Simulation summary

According to GFN1-xTB (tight binding), In4AsN3 (P-43m) (+0.75% uniaxial strain along [111]) has an energy relative to the unstrained cell of 0.149 meV/atom and a uniaxial stress, positive in tension of 0.326 GPa.

At the MACE-MPA-0 (machine-learned potential) level, hexagonal GdH3O3 (+1% biaxial strain in the (0001) plane) shows an energy relative to the unstrained cell of 0.463 meV/atom and a mean in-plane stress, positive in tension of 0.841 GPa.

At the GGA-PBE level, ScAlIn2N4 (#10) (+2% biaxial strain in the (001) plane) shows an energy relative to the unstrained cell of 11.15 meV/atom and a mean in-plane stress, positive in tension of 7.441 GPa.

According to MACE-MPA-0 (machine-learned potential), Mo6Cu7 (#166) (+1% biaxial strain in the (0001) plane) has an energy relative to the unstrained cell of 3.364 meV/atom and a mean in-plane stress, positive in tension of 3.933 GPa.

According to RPBE, a two-dimensional crystal of InTeI (+1.5% uniaxial strain along a shortest lattice vector) has an energy relative to the unstrained cell of 0.770 meV/atom and a uniaxial stress, positive in tension of 0.277 N/m.

At the PBE+D3(BJ) level, Cs2SnI6 (#225) (+2% uniaxial strain along [001]) shows an energy relative to the unstrained cell of 0.342 meV/atom and a uniaxial stress, positive in tension of 0.161 GPa.

According to GGA-PBE, CaCO3 (#62) (+1% uniaxial strain along [001]) has an energy relative to the unstrained cell of 0.105 meV/atom and a uniaxial stress, positive in tension of 0.411 GPa.

According to PET-OMAD-S (machine-learned potential), Ti4CN3 (#166) (-4.5% biaxial strain in the (0001) plane) has an energy relative to the unstrained cell of 63.67 meV/atom and a mean in-plane stress, positive in tension of -25.53 GPa.

According to PET-OMat-S+D3(BJ) (machine-learned potential), GeSi2N4 (#6) (-2.4% biaxial strain in the (100) plane) has an energy relative to the unstrained cell of 16.81 meV/atom and a mean in-plane stress, positive in tension of -10.38 GPa.

According to r²SCAN, Hf3TiN4 (Pmm2) (-2.25% uniaxial strain along [001], other dimensions held) has an energy relative to the unstrained cell of 10.33 meV/atom and a uniaxial stress, positive in tension of -13.26 GPa.

At the PET-OMat-S (machine-learned potential) level, Ca2RuO4 (#64) (-1% biaxial strain in the (001) plane) shows an energy relative to the unstrained cell of 1.589 meV/atom and a mean in-plane stress, positive in tension of -2.022 GPa.

At the GFN1-xTB (tight binding) level, SiGe (Pmna) (-3% biaxial strain in the (001) plane) shows an energy relative to the unstrained cell of 16.98 meV/atom and a mean in-plane stress, positive in tension of -4.051 GPa.